HSE06 with spin-orbit coupling gives chalcopyrite zinc germanium phosphide (space group I-42d) (geometry: r2SCAN) a computed least direct gap of 2.03 eV. Experiment gives it a smallest direct gap of 2.39 eV (300 K, reflectance spectra).